First-principles data

When Se-site C in Zn4SeS3 in P-43m, cubic (ordered phase of the alloy) is calculated with r2SCAN meta-GGA (remark: the spin is unsure), the local moment on the C atom (charge +3, in its PAW sphere) is 0.40 μB, the local moment on the C atom (charge +2, in its PAW sphere) is 0.53 μB, the local moment on the C atom (charge 0, in its PAW sphere) is 0.63 μB and the local moment on the C atom (charge -1, in its PAW sphere) is 0.32 μB.